Task: estimate the HSE06 (partly with r2SCAN force constants) + T-matrix and Boltzmann transport result for Sb_{C} in diamond (C) (neutral charge state with 1 unpaired electron) (remark: the same calculation in r2SCAN missed its lab check; leaves out scattering by the defect's spin or reorientation; rough, as its electronic state depends on the k-points; the force constants are rough).
Answer: lattice contribution to the thermal conductivity at 300 K with 1 × 10¹⁷ defects per cm³ 2560 W m-1 K-1, κL at 300 K with 1 × 10¹⁸ defects/cm³ 2320 W m-1 K-1, lattice thermal conductivity (LTC) with 1 × 10^19 defects/cm^3 at T = 300 K 1440 W m-1 K-1 and kph (300 K, defect conc. 1e20 cm⁻³) 429 W m-1 K-1

Q: What does PBEsol (partly with r2SCAN force constants) + T-matrix and Boltzmann transport give for F on C's site in 4H-SiC (P63mc) (4H polytype, hexagonal (h) C site, neutral, 1 unpaired electron, F relaxed off the site, 1e20 defects/cm³, averaged over directions) (remark: the same calculation in r2SCAN missed its lab check; leaves out scattering by the defect's spin or reorientation; may not be converged in the phonon mesh; from a small supercell, whose images affect the defect strongly; rough, as an atom is too loosely held to be harmonic)?
A: The lattice thermal conductivity at 300 K with defect scattering from the mass difference only is 412 W m-1 K-1 and the phonon thermal conductivity at 300 K with defect-induced force-constant changes but no mass difference is 133 W m-1 K-1.

Task: estimate the r2SCAN + T-matrix and Boltzmann transport result for N_{i} in Si-I (charge state +1, free-carrier scattering neglected) (remark: this method missed its lab check on dopants that give free carriers; rough, as it's largely extrapolated to long waves; rough, as an atom is too loosely held to be harmonic).
Answer: lattice thermal conductivity at 300 K for a defect concentration of 1 × 10²¹ cm⁻³ 24.7 W m-1 K-1

Task: estimate the r2SCAN + T-matrix and Boltzmann transport result for Er_{Ga} in wurtzite GaN (charge state 0, defect concentration 1×10²⁰ cm⁻³, orientational average) (remark: this method missed its lab check).
Answer: lattice thermal conductivity at 300 K with defect scattering from the mass difference only 123 W m-1 K-1 and phonon thermal conductivity at 300 K with defect-induced force-constant changes but no mass difference 142 W m-1 K-1

Q: What does PBEsol (partly with r2SCAN force constants) + T-matrix and Boltzmann transport give for Fe_{Ga} in GaInZnO4 (R3m) (orientationally averaged, ordered configuration, 1×10²⁰ cm⁻³ defects in the +1 charge state with 4 unpaired electrons each, without scattering by free carriers) (remark: the same calculation in r2SCAN missed its lab check on dopants that give free carriers; leaves out scattering by the defect's spin or reorientation; the change in the bonds probably reaches beyond the atoms calculated; the real, disordered material conducts heat much less well)?
A: The lattice thermal conductivity at 300 K with defect scattering from the mass difference only is 23.1 W m-1 K-1.

Q: What does PBEsol (partly with r2SCAN force constants) + T-matrix and Boltzmann transport give for B_{Al} in 2H-AlN (charge state 0, defect concentration 1×10²⁰ cm⁻³, orientational average) (remark: the same calculation in r2SCAN missed its lab check)?
A: The lattice thermal conductivity at 300 K with defect scattering from the mass difference only is 269 W m-1 K-1 and the phonon thermal conductivity at 300 K with defect-induced force-constant changes but no mass difference is 243 W m-1 K-1.

Q: What does HSE06 (partly with r2SCAN force constants) + T-matrix and Boltzmann transport give for Li_{i} in α-Ga2O3 (direction-averaged, defect charge +1, carrier-phonon scattering not included) (remark: the same calculation in r2SCAN missed its lab check on dopants that give free carriers; the defect's scattering is probably a little low)?
A: The lattice contribution to the thermal conductivity at 300 K with 1 × 10¹⁷ defects per cm³ is 14.7 W m-1 K-1, the κL at 300 K with 1 × 10¹⁸ defects/cm³ is 14.7 W m-1 K-1, the lattice thermal conductivity (LTC) with 1 × 10^19 defects/cm^3 at T = 300 K is 14.6 W m-1 K-1, the kph (300 K, defect conc. 1e20 cm⁻³) is 13.8 W m-1 K-1 and the lattice thermal conductivity at 300 K for a defect concentration of 1 × 10²¹ cm⁻³ is 10.2 W m-1 K-1.

Task: estimate the r2SCAN + T-matrix and Boltzmann transport result for Mo on Al's site in alpha-Al2O3 (R-3c) (neutral, 3 unpaired electrons, 1e20 defects/cm³, averaged over directions) (remark: this method missed its lab check; leaves out scattering by the defect's spin or reorientation).
Answer: lattice thermal conductivity at 300 K with defect scattering from the mass difference only 31.7 W m-1 K-1 and phonon thermal conductivity at 300 K with defect-induced force-constant changes but no mass difference 35.9 W m-1 K-1

Task: estimate the r2SCAN + T-matrix and Boltzmann transport result for Cr_{Ge} in diamond-cubic Ge (-1 charge state with 3 unpaired e⁻, excluding scattering by free carriers) (remark: this method missed its lab check on dopants that give free carriers; leaves out scattering by the defect's spin or reorientation).
Answer: lattice contribution to the thermal conductivity at 300 K with 1 × 10¹⁷ defects per cm³ 59.5 W m-1 K-1, κL at 300 K with 1 × 10¹⁸ defects/cm³ 55.4 W m-1 K-1, lattice thermal conductivity (LTC) with 1 × 10^19 defects/cm^3 at T = 300 K 43.1 W m-1 K-1, kph (300 K, defect conc. 1e20 cm⁻³) 22.7 W m-1 K-1 and lattice thermal conductivity at 300 K for a defect concentration of 1 × 10²¹ cm⁻³ 7.78 W m-1 K-1

Q: What does PBEsol (partly with r2SCAN force constants) + T-matrix and Boltzmann transport give for O_{P} in zinc blende BP (F-43m) (charge state +1, free-carrier scattering neglected) (remark: the same calculation in r2SCAN missed its lab check on dopants that give free carriers)?
A: The lattice contribution to the thermal conductivity at 300 K with 1 × 10¹⁷ defects per cm³ is 494 W m-1 K-1, the κL at 300 K with 1 × 10¹⁸ defects/cm³ is 483 W m-1 K-1, the lattice thermal conductivity (LTC) with 1 × 10^19 defects/cm^3 at T = 300 K is 403 W m-1 K-1, the kph (300 K, defect conc. 1e20 cm⁻³) is 205 W m-1 K-1 and the lattice thermal conductivity at 300 K for a defect concentration of 1 × 10²¹ cm⁻³ is 70.4 W m-1 K-1.

Q: What does HSE06 (partly with r2SCAN force constants) + T-matrix and Boltzmann transport give for Sc on Si's site in β-Si3N4 (P63/m) (charge -1, no free-carrier scattering, 1e20 defects/cm³) (remark: the same calculation in r2SCAN missed its lab check on dopants that give free carriers; the defect's scattering is probably a little low; this method makes the pure crystal's conductivity far too high)?
A: The lattice thermal conductivity perpendicular to the c axis at 300 K is 64.2 W m-1 K-1 and the κph(300 K) along c is 115 W m-1 K-1.

Q: What does HSE06 (partly with r2SCAN force constants) + T-matrix and Boltzmann transport give for interstitial F in zinc-blende InP (F-43m) (charge -1, no free-carrier scattering, 1e20 defects/cm³) (remark: the same calculation in r2SCAN missed its lab check on dopants that give free carriers; the defect's scattering is probably a little low)?
A: The lattice thermal conductivity κL at 300 K with the defect modeled as a massless force-constant perturbation is 40.8 W m-1 K-1.